## MoPd₃ [No. 166]
r2SCAN results
lattice parameter a: 2.765 Å
c: 27.17 Å
crystallographic density Dx: 11.50 g/cc
mean NN distance: 2.738 Å

## Hf₂CS MAX phase
r2SCAN results
lattice parameter a: 3.378 Å
c: 12.02 Å
crystallographic density Dx: 11.21 g/cc
mean NN distance: 2.381 Å
smallest separation between any hafnium atom and another atom: 2.289 Å
lab value: a = 3.36, c = 11.99 Å (MAX phase)

## SiSe₂ (silicon diselenide) [No. 20]
r2SCAN results
lattice parameter a: 5.713 Å
b: 11.31 Å
c: 10.67 Å
crystallographic density Dx: 3.583 g/cc
mean NN distance: 2.285 Å
lab value: SiSe2 (phase not stated): density = 3.665 g/cm³

## Cu₂HgSnSTe₃ [No. 8], under 4.5 GPa pressure
r2SCAN results
lattice parameter a: 8.383 Å
b: 8.426 Å
c: 7.187 Å
crystallographic density Dx: 6.898 g/cc
mean NN distance: 2.413 Å
minimum first-shell distance around Te: 2.515 Å

## Hf3PtSe8 [P-3m1], +1.6% biaxial strain in the (0001) plane
r2SCAN+D3(BJ) results
lattice parameter a: 3.797 Å
c: 23.86 Å
crystallographic density Dx: 7.592 g/cc
mean NN distance: 2.640 Å
minimum first-shell distance around Pt: 2.529 Å
maximum first-shell bond length around platinum: 2.529 Å

## BaGd₂O₃ [No. 12]
PBEsol results
lattice parameter a: 6.092 Å
b: 3.502 Å
c: 8.914 Å
crystallographic density Dx: 8.728 g/cc
mean NN distance: 2.433 Å
conventional unit-cell parameter β: 90.07 degrees

## AgTlGeF₆ [No. 149], -3% equibiaxial strain in (0001)
r2SCAN results
lattice parameter a: 5.708 Å
crystallographic density Dx: 5.200 g/cc
mean NN distance: 1.980 Å
minimum first-shell distance around Ge: 1.805 Å
maximum first-shell bond length around germanium: 1.805 Å
strain perpendicular to the (0001) plane: 5.432 %

## AlAsO₄ (aluminum arsenate) [No. 82], +1% equibiaxial strain in (001)
HSE06 results
lattice parameter a: 5.213 Å
c: 7.554 Å
crystallographic density Dx: 2.684 g/cc
mean NN distance: 1.687 Å
maximum first-shell bond length around oxygen: 1.746 Å
strain perpendicular to the (001) plane: -0.654 %
lab value: unstrained AlAsO4 (alarsite, P3121): density = 3.32 g/cm³

## Au₂Sb [No. 194]
PBEsol results
lattice parameter a: 4.155 Å
c: 8.529 Å
crystallographic density Dx: 13.43 g/cc
mean NN distance: 2.770 Å

## zinc-blende beryllium selenide, +2.4% equibiaxial strain in (111)
r2SCAN results
lattice parameter a: 5.235 Å
crystallographic density Dx: 4.077 g/cc
mean NN distance: 2.235 Å
minimum first-shell distance around Se: 2.235 Å
maximum first-shell bond length around selenium: 2.277 Å
strain perpendicular to the (111) plane: -0.904 %
lab value: unstrained BeSe (sphalerite, F-43m): a = 5.139 Å (298 K), density = 4.315 g/cm³

## ScMo₅ [No. 123]
r2SCAN results
lattice parameter a: 3.162 Å
c: 9.855 Å
crystallographic density Dx: 8.841 g/cc
mean NN distance: 2.729 Å
avg. distance from Sc to its 14 NNs: 3.039 Å

## Ti4RhCu3 [P4mm]
r2SCAN results
lattice parameter a: 4.373 Å
c: 6.006 Å
crystallographic density Dx: 7.012 g/cc
mean NN distance: 2.573 Å